heavily silicon-doped GaSb (F-43m, 1.1×10²¹ dopant atoms/cm³ on 6.25% of the antimony sites) (non-SOC calculation, ordered array of charge-neutral dopants, undoped r2SCAN+rVV10 cell parameters) was studied in HSE06 on r²SCAN geometries (remark: this method missed its lab check), where its computed ΔE_g (undoped host, same hole density, jellium background) equals -0.028 eV, its absorption-edge blueshift for the pristine host with as many holes and a uniform compensating background equals 0.669 eV, its hole optical mass in the jellium-doped pure host at equal carrier density equals 0.349 m0 and its bare plasma energy of the undoped host with the same number of holes in jellium equals 2.08 eV.

Randomly placed Pt atoms on Ni sites in NiAl (Pm3̄m, no. 221) (12% of Ni sites, equivalent to 6.1 per 100 total lattice sites, no thermal vibrations, isotropic average) was studied in LDA + Kubo-Greenwood on PBEsol geometries (remark: spin-orbit coupling, which is left out, would probably raise it), where its ρ_res equals 5.2 micro-ohm cm and its specific residual resistivity of the defects ρ_0/c equals 0.85 μΩ cm per % of sites.

a bilayer of boron phosphide on WSSe (S-W-Se from the bottom) sliding from AbA Bc to AbA Ca stacking (sites lettered from the bottom, anions in capitals, strained to a common lattice) was studied in LDA (remark: not checked against measurements), where its lattice constant equals 3.186 Å.

polar orthorhombic Hf₀.₅Zr₀.₅O₂ with both Si substitution (3.12% of cation sites) and uncompensated O-site vacancies (3.12% of O sites) (σ = 0, Zr₁₆Hf₁₅SiO₆₂ SQS (one configuration), homogeneous P reversal through P4_2/nmc) was studied in LDA (remark: not checked against measurements), where its polarisation switching barrier equals 39.8 meV per formula unit, its energy of the switched state relative to the initial state, with the dopant sites unchanged equals 18.7 meV per formula unit and its ½ΔP on switching, c-axis component equals 55.1 μC/cm².

The etch step (*O)2SiF2 + HF(g) + MeOH(g) → (*O)SiF3 + *OH + CH3OH(g) (HF breaking the Si-O back bond, with MeOH as the proton's relay; once the site has reacted with 1 HF) on amorphous SiO₂ surface with a coverage of 4.1 OH/nm² (at the silicon atom that originally has 1.57 and 1.58 Å Si-F bonds and 1.60 and 1.61 Å Si-O bonds, losing the 1.61 Å bond, 1.45 nm² per cell) was studied in RPBE//r²SCAN+rVV10 (remark: r2SCAN+rVV10 missed its lab check on barriers; a higher saddle may lie on the way; one patch of a glass that a learned potential made; one site of one small amorphous model; the surface is metastable, as it has a lower form), where its intrinsic activation barrier (referenced to the adsorbed reactants) equals 0.82 eV, its ΔE_TS vs. isolated reactants equals 0.07 eV and its activation energy of the reverse reaction starting from the adsorbed products equals 0.60 eV.

Within RPBE on r²SCAN geometries, vacancy-mediated vanadium diffusion in ScAl (Pm3̄m, no. 221) (replacing scandium, with a scandium-site vacancy as its partner) (remark: not checked against measurements; the whole cell distorts, so it may depend on the cell's size; an upper bound; activation energies built on it missed their lab check) is found to have a migration energy for three-dimensional diffusion of 1.33 eV and a highest transition-state energy among the impurity hops, referenced to the ground-state impurity–vacancy complex of 1.32 eV.

A substitutional manganese impurity at the carbon site in ZrC (Fm3̄m, no. 225) was studied in RPBE on r²SCAN geometries (remark: not checked against measurements), where its heat of solution of manganese (references: bulk Mn, diamond-phase carbon) equals 5.57 eV.

An O atom (bonded to 3 In and 1 Zn at 1.92 to 2.22 Å) in amorphous In-Zn oxide (In:Zn = 5:1) (defect-free, quenched sample 4) was studied in r²SCAN with semicore states (remark: such values missed their lab check; a learned potential made the glass), where its ¹⁷O C_Q equals -2.02 MHz.

Within HSE06, a substitutional ruthenium impurity at the aluminum site in Al₇BN₈ (Cm, no. 8) (ordered alloy, Wyckoff position 4b coordinated by 4 N atoms at 1.90 Å on average, using elemental reservoirs) (remark: a hybrid suits this metal reservoir poorly; not checked against measurements) is found to have an energy of defect formation with the Fermi level at the gap centre of 5.65 eV, a stable charge state q at midgap E_F of 0.00 e, a defect formation energy at the valence band maximum (q = +3) of 1.52 eV, a defect formation energy at the valence band maximum (q = +2) of 2.00 eV, a defect formation energy at the valence band maximum (q = +1) of 3.36 eV and a defect formation energy at the valence band maximum (q = 0) of 5.65 eV.

Within HSE06 on r²SCAN+rVV10 geometries, Hf₀.₅Zr₀.₅O₂:La,Cl (P21/c monoclinic) with 6.25% cation-site La and 3.12% anion-site Cl (no applied stress, one SQS realization with cell contents Hf₁₅Zr₁₅La₂O₆₂Cl₂) (remark: not checked against measurements) is found to have a shift of the highest occupied level from its position in the polar Pca2_1 phase, using anion alignment of -0.07 eV and a lowest unoccupied level relative to that of the polar Pca21 phase, aligned at the anions of -0.16 eV.

An In atom (neighbours O at 2.00, 2.03, 2.04 and 2.16 Å; nearest metal Ga at 3.07 Å; 2.23 Å from the defect) at an O vacancy (charge +2; the missing O was bonded to 4 In; nearest metals In at 2.2 Å, In at 2.5 Å, In at 2.6 Å, In at 2.7 Å and In at 3.1 Å) in a-In–Ga–Zn–O with cation ratio In:Ga:Zn = 3:1:1 was studied in r2SCAN (remark: such values missed their lab check, which had only other elements; a learned potential made the glass), where its ¹¹⁵In C_Q equals 426 MHz and its electric-field-gradient (EFG) asymmetry η equals 0.80.

Cadmium on a lattice site in diamond (C) (charge -1, spin 1/2, about C3v symmetry, nucleus: C with 4 C at 1.54 to 1.57 Å, 4.7 Å from the atom with the most spin, mean of 3 alike) was studied in r²SCAN on HSE06 geometries, where its atomic spin population (Voronoi partitioning) equals 0.004 electrons.

the reaction N2H4* → NH2NH* + H* on Mo(321) precovered with 3.6 N(CH3)2 per nm² (1.11 nm² cell) was studied in r²SCAN+rVV10//rev-vdW-DF2 (remark: not checked against measurements), where its ΔE_rxn (species adsorbed separately) equals -1.62 eV.

Within ωB97M-V/SMD//B3LYP-D4 with no outer waters, the aqueous conversion of [La(C2O4)(OH)(H2O)5] (distorted dodecahedral, singlet, ligand bound by 2 carboxyl O) to [La(C2O4)(OH)(H2O)3] (trigonal prismatic, singlet, ligand bound by 2 carboxyl O) (balanced by liquid water; ligand, in any protonation state: oxalate) (remark: not checked against measurements) is found to have a standard Gibbs free energy change at 25 °C of -8.8 kJ mol⁻¹.

A surface Al atom (bonded to F and 3 N; 1.7 Å below the adsorbate-free surface's top heavy atom; one of 2 alike) beside intact adsorbed TiCl4 on AlN(0001) slab with three F adatoms per four first-layer Al atoms (coverage 1.00 × 10¹⁴ cm⁻²) was studied in r²SCAN+rVV10 (remark: the slab has an unscreened polarization field; a bond of the surface opens), where its bond length d(Al-F) equals 1.65 Å, its d_min(Al–N) equals 1.90 Å and its largest bond length d(Al–N) equals 1.94 Å.

Within DD-PBE0 on HSE06 geometries, a complex of a substitutional nitrogen impurity at the oxygen site and a substitutional calcium impurity at the hafnium site in monoclinic HfO₂ (P2₁/c, no. 14) (charge +1, spin 1, on the O site with 3 Hf at a mean 2.08 Å, about C1 symmetry, nucleus: Hf with 7 O at 2.06 to 2.30 Å and 1 N at 2.93 Å, 2.93 Å from the atom with the most spin) (remark: the isotropic part lacks core polarization) is found to have an isotropic hyperfine coupling constant of ¹⁷⁷Hf of 7.56 MHz and a dipolar ¹⁷⁷Hf hyperfine coupling constant T (A∥ = a_iso + 2T) of 0.88 MHz.

A substitutional ruthenium impurity at the gallium site in wurtzite GaN (charge -1, spin 2, about Cs symmetry, nucleus: Ru with 4 N at 2.13 to 2.16 Å, part of the defect and with the most spin) was studied in DD-PBE0 on HSE06 geometries (remark: transition-metal guests' couplings missed their lab check; the ground state is unsure; the orbital term is left out, and may be large), where its one third of the trace of the ¹⁰¹Ru hyperfine tensor equals 60.5 MHz and its ¹⁰¹Ru uniaxial hyperfine parameter (A∥ − A_iso)/2 equals -8.72 MHz.

An O atom (bonded to 3 Si at 1.76 to 1.87 Å; 2.6 Å from the defect's centre; 1.6 Å into the Si0.5Ge0.5 from the interface) at interstitial H (charge +1; 0.4 Å into the amorphous SiO2 from the interface) in a stack of SiO₂ on Si₀.₅Ge₀.₅(001) biaxially strained to the Si lattice constant was studied in r²SCAN ΔSCF on HSE06 geometries (remark: atoms' shifts narrowly missed their lab check; one small model of the interface; the alloy is an ordered stand-in; includes a wider rearrangement of the stack; a final state kept from drawing electrons into an empty level), where its change in the same atom's O 1s binding energy on introducing the defect equals 2.07 eV.

a bilayer of BiTeBr (Te-Bi-Br from the bottom) on BiTeBr (Br-Bi-Te from the bottom) sliding from AcB CaB to AcB AbC stacking (sites lettered from the bottom, anions in capitals) was studied in LDA (remark: not checked against measurements), where its 2D elastic stiffness c11 (single layer) equals 30.6 N/m and its 2D elastic stiffness c12 (single layer) equals 8.3 N/m.

A substitutional vanadium impurity at the gallium site in beta-Ga₂O₃ (C2/m, no. 12) (gallium site having 6 oxygen neighbours, mean distance 2.00 Å, excess of spin-up over spin-down worth 1 μB at charge +1 and 2 μB at charge 0) was studied in r2SCAN, where its ΔQ (+1/0) equals 1.34 amu^½ Å and its largest atom displacement on changing charge state, +1/0 equals 0.10 Å.

Within r²SCAN ΔSCF on r²SCAN+rVV10 geometries, an N atom (in C6H18N3Sn; bonded to 2 C and Sn; one of 3 alike) of the adsorbed product of the step O-H* + Sn(NMe2)4 → O-Sn(NMe2)3* + HNMe2 on Si(100)-(2×1), with one OH and one H on each dimer, and every OH on the same side of the row (coverage 0.85 per nm²) (remark: not checked against measurements; the surface is metastable, as it has a lower form; the product may have lower forms) is found to have a N 1s core-level shift relative to N bonded to 2 C and Sn in gas-phase Sn(NMe2)4 of -0.14 eV, an initial-state term of the nitrogen 1s core-level shift (CLS), taking nitrogen bonded to 2 C and Sn in an isolated Sn[N(CH₃)₂]₄ molecule as zero of 0.92 eV and a final-state (screening) part of the N 1s shift relative to N bonded to 2 C and Sn in gaseous Sn(NMe2)4 of -1.06 eV.

A free-standing 1.16 nm thick (110) film of Ta₂Si (I4/mcm, no. 140) (11 atomic layers thick, Ta surface and Si subsurface layers on each side, 0.75 Å apart before relaxation) was studied in r2SCAN, where its relaxed interlayer spacing d_1,2 (layers numbered from the top) equals 0.205 Å, its relaxed interlayer spacing d_2,3 (layers numbered from the top) equals 1.015 Å and its relaxed interlayer spacing d_3,4 (layers numbered from the top) equals 1.306 Å.

a shorted capacitor of wurtzite Zn0.67Mg0.33O (0001) between Cu(111) electrodes (8 cation planes thick, ordered alloy with zigzag chains of the rarer cation, fcc Cu strained to fit the film, abrupt single-domain model, planes counted from the interface that the polarization points away from) was studied in r²SCAN+rVV10 (remark: not checked against measurements), where its mean QTAIM charge of the cations in cation plane 1 equals 1.40 e, its mean QTAIM charge of the cations in cation plane 2 equals 1.41 e, its mean QTAIM charge of the cations in cation plane 3 equals 1.41 e, its mean QTAIM charge of the cations in cation plane 4 equals 1.41 e, its mean QTAIM charge of the cations in cation plane 5 equals 1.41 e and its mean QTAIM charge of the cations in cation plane 6 equals 1.41 e.

ReCoB (Pnma, no. 62) was studied in HSE06 (remark: not checked against measurements; the lattice has imaginary phonons at 295 K in one or more functionals; this method has a lower state, which isn't used), where its S_F, summed over both spins equals 20.3 Å⁻², its v_F (Fermi-surface average) equals 3.35 ×10⁵ m/s and its electronic density of states at the Fermi energy, N(E_F) equals 0.395 states/(eV atom).